Formula, Space group, Functional, Remark, Result, experiment
Ba3Cu2Li3P2, R3m, r2SCAN, -, largest site-resolved magnetic moment 0.08 Bohr magnetons; magnetic polarization J 0.03 T; magnitude of the spin polarization at the Fermi level 38 %, -
AlCLuOs2, Cmcm, r2SCAN, -, largest site-resolved magnetic moment 0.05 Bohr magnetons; magnetic polarization J 0.04 T; magnitude of the spin polarization at the Fermi level 6 %, -
CdI2-type manganese diiodide, -, r²SCAN+rVV10, -, largest site-resolved magnetic moment 4.54 Bohr magnetons; magnetic polarization J 0.00 T; E(lowest non-FM order) − E(FM) -4 meV per magnetic atom, "ordered moment = 4.6 μB (hexagonal, for Mn, neutron diffraction)"
Au11Ba5Cs2Sn2, R-3m, PBE, -, largest site-resolved magnetic moment 0.09 Bohr magnetons; magnetic polarization J 0.02 T; magnitude of the spin polarization at the Fermi level 8 %; E(lowest non-FM order) − E(FM) 2 meV per magnetic atom, -
Al6Gd2Ge4Pt, R-3m, r2SCAN, -, largest site-resolved magnetic moment 7.07 Bohr magnetons; magnetic polarization J 0.64 T; magnitude of the spin polarization at the Fermi level 9 %; E(lowest non-FM order) − E(FM) 4 meV per magnetic atom, -
BaGd3Pt4, Pmmn, r2SCAN, the magnetic order is undecided, largest site-resolved magnetic moment 7.10 Bohr magnetons; magnetic polarization J 1.31 T; magnitude of the spin polarization at the Fermi level 5 %; E(lowest non-FM order) − E(FM) 4 meV per magnetic atom, -
B19 PtV, Pmma, PBE, -, largest site-resolved magnetic moment 0.83 Bohr magnetons; magnetic polarization J 0.00 T; magnitude of the spin polarization at the Fermi level 0.0 %; E(lowest non-FM order) − E(FM) -9 meV per magnetic atom, -
CuKMn2O6, P-31m, r²SCAN+U, the magnetic order is undecided, largest site-resolved magnetic moment 2.68 Bohr magnetons; magnetic polarization J 0.34 T; E(lowest non-FM order) − E(FM) -73 meV per magnetic atom, -
C2PtU2, I4/mmm, r2SCAN, -, largest site-resolved magnetic moment 1.32 Bohr magnetons; magnetic polarization J 0.48 T; magnitude of the spin polarization at the Fermi level 35 %; E(lowest non-FM order) − E(FM) 33 meV per magnetic atom, -
B6Co20Ga3, Fm-3m, r2SCAN, -, largest site-resolved magnetic moment 1.56 Bohr magnetons; magnetic polarization J 0.97 T; magnitude of the spin polarization at the Fermi level 48 %; E(lowest non-FM order) − E(FM) 52 meV per magnetic atom, -
CsP2Ru2, P4/mmm, r²SCAN+rVV10, -, largest site-resolved magnetic moment 0.45 Bohr magnetons; magnetic polarization J 0.00 T; magnitude of the spin polarization at the Fermi level 0.0 %; E(lowest non-FM order) − E(FM) -7 meV per magnetic atom, -
AlGdNi, P-62m, r2SCAN, the magnetic order is undecided, largest site-resolved magnetic moment 7.11 Bohr magnetons; magnetic polarization J 1.56 T; magnitude of the spin polarization at the Fermi level 5 %; E(lowest non-FM order) − E(FM) 0.0 meV per magnetic atom, -